1. InGaZnO₄ (amorphous, quench rate = 270 K/ps), O atom (bonded to 2 Ga and 1 Zn; to 3 Ga and 1 Zn without the defect; 2.01 Å from the defect) at an O vacancy (charge +2; the missing O was bonded to 1 In, 1 Ga and 2 Zn; nearest metals Ga at 2.2 Å, In at 2.4 Å, Zn at 2.7 Å, Zn at 2.9 Å and Ga at 3.3 Å): LAK on r2SCAN geometries (remark: such values missed their lab check; a learned potential made the glass) quadrupole coupling C_Q of ¹⁷O 4.42 MHz